Ge₃Si₅ [P4̄m2, tetragonal], neutral Ge vacancy defect (site 2 of 2), 32-atom host supercell; GGA-PBEsol; calculated HOMO-LUMO gap 0.000 eV
CrMo₂Co₅ [Cmmm, orthorhombic]; GGA-PBEsol (remark: doubtful: the cell and its end members may not have kept one structure); Cr₃Co₅–Mo₃Co₅ mixing energy (Cmmm endmembers as reference) -22.59 meV/atom
MoZn₃ [P6₃/mmc, hexagonal], (0001) slab, 15.5 Å slab; HSE; calculated electronic band gap 0.00 eV
Rb2TeCl2Br4 [I4/m], (101) surface, 6.1 Å film; r2SCAN+D4 (remark: doubtful); surface energy σ 0.11 J/m²
SrYGa4 [I-4m2], La substituting for Sr, 1 in 5; mBEEF; density of electronic states g(E) within roughly 0.4 eV on either side of the Fermi level 0.532 states/eV per atom
WAg [Cmme, orthorhombic], (001) slab, 9.3 Å slab; r2SCAN+D3(BJ)-ATM; work function φ 4.57 eV
LaCoGe₂, thin (001)-oriented layer, approx. thickness 8 Å, Fe instead of the outermost Co; r²SCAN (remark: doubtful); work function φ 3.74 eV
CrMo2CN2 [P-6m2], P substituting for N, 1 in 8; HSE; density of electronic states g(E) within roughly 0.4 eV on either side of the Fermi level 0.189 states/eV per atom; spin polarisation in the vicinity of the Fermi level 3.23 %; net spin magnetization integrated over the cell 8.41 Bohr magnetons; largest atomic spin magnetic moment 2.558 Bohr magnetons
InAl₂As₃ [Pmn2₁, orthorhombic], (010) slab, 12.4 Å slab; DFT-LDA; calculated electronic band gap 0.97 eV
Zr₅GeSb₃ [P6₃/mcm, hexagonal], Ga at the Ge position, on 1 of 4 sublattice sites; PET-OMat-S (machine-learned potential); substitution energy 0.14 eV
Ta₅Te₂, Nb at the Ta position (next to 13 Ta and 1 Te) in a sheet, on 1 of 20 sublattice sites; MS0 (remark: doubtful: it includes the strain energy of another functional's geometry); substitution energy -0.08 eV
K₂MgGeS₄ [C2, monoclinic], (100) slab, 7.1 Å slab; r2SCAN+D3(BJ); surface energy σ 0.28 J/m²
Ti₂VMo₂ [R3̄m, rhombohedral], (0001) slab, 9.0 Å slab; r2SCAN+SOC; density of electronic states g(E) within roughly 0.2 eV on either side of the Fermi level 1.172 states/eV per atom
TiV₂N [P4/nmm, tetragonal], (100) slab, 7.5 Å slab; r²SCAN; work function φ 3.50 eV
In₃GaSeS₃ [Pm, monoclinic], neutral In vacancy defect (next to 1 In, 2 S and 1 Se), 32-atom cell, μi = μi(pure element); r2SCAN+D3(BJ)-ATM (remark: doubtful: it relaxed to a cell whose proportions differ from the given one's by over 8%); formation enthalpy 3.94 eV
Ca2MgSi2O7 [P-421m], Au substituting for Mg, 1 in 4; MACE-MPA-0 (machine-learned potential); substitution energy 6.81 eV